First-principles data

Within optB88-vdW//r2SCAN+rVV10, a full inhibitor layer of (tert-butyl)(dimethylamino)dimethylsilane (bound by SiMe2(tBu)(NMe2) + H* → SiC6H15* + C2H7N) on amorphous HfO$_{2}$ surface bearing 6.7 OH groups per nm² (lateral cell area 1.19 nm², 1.7 molecules per square nanometre) (remark: r2SCAN+rVV10 missed its lab check on layers' densities and losses; one patch of a glass that a learned potential made; this layer may not form) is found to have an average ΔE of reaction per molecule of -1.23 eV and a ΔE$_{r}$ of re-attaching the weakest-held molecule of -1.38 eV.